{"formula": "tetragonal SeSi2Sr5", "sg": "P4/mmm", "xc": "r2SCAN+rVV10", "remark": "doubtful: it includes the strain energy of another functional's geometry", "formation energy [eV per atom]": -0.72}
{"formula": "trigonal AuCuSn2", "sg": "P-3m1", "xc": "PET-OMAD-S (machine-learned potential)", "shear modulus (Hill average) [GPa]": 28.21, "Young's modulus (Hill average) [GPa]": 76.19, "elastic constant C11 [GPa]": 111.1, "elastic constant C12 [GPa]": 72.71, "elastic constant C13 [GPa]": 62.52, "elastic constant C33 [GPa]": 151.6}
{"formula": "monoclinic HfMoO8TiZr", "sg": "P2", "xc": "LDA", "remark": "doubtful: it includes the strain energy of another functional's geometry", "energy of mixing from Hf2ZrTiO8 and Mo2ZrTiO8 in the C222 structure [meV/atom]": 29.71}
{"formula": "orthorhombic HfMoN2", "sg": "Pnnm", "case": "(100)-oriented surface, 10.1 Å thick layer", "xc": "LDA", "density of states within about 0.2 eV of the Fermi level [states/eV per atom]": 0.637}
{"formula": "Cu2ZnSiSe4", "sg": "I-4", "case": "In substituting for Zn, 1 in 4", "xc": "PBEsol", "substitution energy [eV]": 1.45}
{"formula": "WMoSeTe3", "sg": "P3m1", "xc": "rev-vdW-DF2", "calculated widest gap near the Fermi level [eV]": 0.627, "calculated gap between filled and empty levels [eV]": 0.627}
{"formula": "trigonal MoW2", "sg": "P-3m1", "case": "(10-10)-oriented surface, 11.5 Å thick layer", "xc": "LDA", "work function [eV]": 4.58}
{"formula": "orthorhombic Ge2Si3Sn", "sg": "Imm2", "case": "neutral point defect Si_Sn, 30 atoms per supercell, pure elements as reference", "xc": "SevenNet-l3i5 (machine-learned potential)", "formation energy [eV]": -0.11}
{"formula": "hexagonal AlNTi2", "sg": "P63/mmc", "xc": "PBE", "formation energy [eV per atom]": -1.17}
{"formula": "tetragonal γ-AlLiO2", "case": "(001)-oriented surface, 9.4 Å thick layer", "xc": "WC", "surface energy [J/m²]": 1.85}
{"formula": "hexagonal ordered In0.5Ga0.5Se", "sg": "P63mc", "case": "free-standing 2D crystal, 2 ML", "xc": "LDA+SOC", "remark": "doubtful", "electron affinity [eV]": 5.10}
{"formula": "monoclinic IrTe2", "sg": "C2/m", "xc": "PBE", "remark": "doubtful: it includes the strain energy of another functional's geometry", "formation energy [eV per atom]": -0.29}
{"formula": "HfVO4", "sg": "P21/c", "case": "(001) surface, 10.2 Å film", "xc": "PBEsol", "net magnetic moment [μB per atom]": 0.17}
{"formula": "α-HgS", "case": "point defect Se_S, 1 out of 12", "xc": "PET-OMat-S+D3(BJ) (machine-learned potential)", "substitution energy [eV]": 0.14}
{"formula": "face-centered cubic Ag", "case": "neutral point defect Va_Ag, calculated in a cell of 27 atoms", "xc": "SCC-DFTB (tight binding)", "density of states within about 0.4 eV of the Fermi level [states/eV per atom]": 0.387}
{"formula": "monoclinic CdMnO7V2", "sg": "C2", "xc": "PBE", "mean distance from Mn to its 6 nearest neighbours [Å]": 2.141, "mean distance from Cd to its 6 nearest neighbours [Å]": 2.388}